DFT results

With LDA, we obtain for Ag2ZnSiSSe3 (space group Cm) (-2.4% biaxial strain in the (100) plane) a theoretical E_g (direct) of 0.593 eV.
Calculations on monoclinic Al6 As4 In1 Sb3 (space group C2/m) with r2SCAN+SOC yield a mean density of states in a window of roughly ±0.4 eV centred on E_F of 0.341 states/eV per atom.
Calculations on AgBS2 (space group I-42d) with r2SCAN (remark: doubtful) yield a hole conductivity effective mass (directional harmonic mean) of 0.813 m₀.
Calculations on Mg2CdZnO4 (space group R3m) with r2SCAN yield a theoretical E_g (direct) of 2.044 eV.
With PBEsol+DMFT, we obtain for cubic Cs2 F6 K1 Rh1 (space group Fm-3m) a largest lasting magnetic moment of any d shell in the paramagnetic regime of 0.000 μ_B and a max. instantaneous d moment of 0.793 μ_B.
With PBEsol, we obtain for rhombohedral In1 O6 Sn1 Sr1 Y1 (space group R3) (remark: doubtful) a hole conductivity effective mass (directional harmonic mean) of 2.465 m₀.
With LDA, we obtain for tetragonal As1 Ca1 Li1 (space group I4/mmm) a mean density of states in a window of roughly ±0.2 eV centred on E_F of 0.187 states/eV per atom.
With r2SCAN, we obtain for In4S2Te3Se (space group P1) an enthalpy of formation of -0.56 eV per atom.
Calculations on orthorhombic Sc1 Ti3 (space group Cmcm) with PBEsol yield a mean atomic volume of 18.1 Å^3/atom.
Calculations on orthorhombic Al3 Cu6 Mo1 Ta2 (space group Cmmm) with r2SCAN yield a density of 9.423 g/cm³, a mean NN distance of 2.552 angstrom, a unit-cell edge length a of 3.984 angstrom, a cell length b of 11.94 angstrom, a length of lattice vector c of 6.817 angstrom and a mean nearest-neighbour (NN) distance of tantalum for a coordination number of 12 of 2.769 angstrom.
With r2SCAN, we obtain for monoclinic F1 La1 Lu1 N1 Se1 (space group C2/m) a density of 6.919 g/cm³, a mean NN distance of 2.409 angstrom, a unit-cell edge length a of 14.02 angstrom, a cell length b of 3.862 angstrom, a length of lattice vector c of 10.08 angstrom and a β (conventional cell) of 131.5 deg.
With r2SCAN, we obtain for rhombohedral C1 In1 Nb2 (space group R-3m) a phonon-limited basal-plane resistivity at 300 K of 26.55 uOhm cm, a c-axis resistivity due to electron-phonon scattering at 300 K of 25.82 uOhm cm, a λ of 0.489 and an average distance an electron travels between collisions at 300 K of 5.749 nm.
With r2SCAN, we obtain for trigonal Ba1 F6 Ta2 (space group P-31m) a CBM effective mass of 0.23 m₀.
Calculations on tetragonal Cu4 Mg2 Pt1 Rh1 (space group I4/mmm) with HSEsol yield a lowest zone-center optical phonon frequency (negative if imaginary) of 84.00 cm⁻¹.
Calculations on TiW2Ru (space group Immm) with r2SCAN+rVV10 yield an enthalpy of formation of -0.20 eV per atom.
Calculations on Mg2Cd3Se5 (space group I-4m2) (+1% biaxial strain in the (001) plane) with r2SCAN yield a lowest zone-center optical phonon frequency (negative if imaginary) of 37.74 cm⁻¹, an average high-frequency dielectric constant of 5.428 and a zero-frequency electronic refractive index (directional average) of 2.330.
With PBEsol, we obtain for tetragonal Si1 Ta1 (space group I4_1md) a lowest zone-center optical phonon frequency (negative if imaginary) of 104.9 cm⁻¹.
Calculations on orthorhombic Mg1 O5 Sn2 (space group Cmcm) with vdW-DF3-opt2 yield a theoretical E_g of 1.96 eV.
With r2SCAN, we obtain for Ag3AuTeSe (space group R3) (+1.6% biaxial strain in the (0001) plane, other dimensions held) (remark: without LO-TO splitting) a highest phonon wavenumber at q = 0 (without LO–TO splitting) of 199 cm⁻¹.
Calculations on monoclinic Cd1 K2 S3 Se1 Sn1 (space group Cm) with WC (remark: doubtful) yield a hole conductivity effective mass (directional harmonic mean) of 1.524 m₀.
With RPA@r2SCAN, we obtain for monoclinic C1 O2 (space group Cc) an enthalpy of formation of -0.85 eV per atom.
With HSE06, we obtain for trigonal Ba1 La1 Sn2 Zn2 (space group P-3m1) (on the lattice of BaSrZn2Sn2) a mean density of states in a window of roughly ±0.2 eV centred on E_F of 0.395 states/eV per atom.
With PBEsol, we obtain for YHfAg4 (space group Cmmm) a mean atomic volume of 19.1 Å^3/atom.
With PET-OMAD-S (machine-learned potential), we obtain for hexagonal Al3 Au2 Ba1 (space group P6/mmm) an enthalpy of formation of -0.49 eV per atom.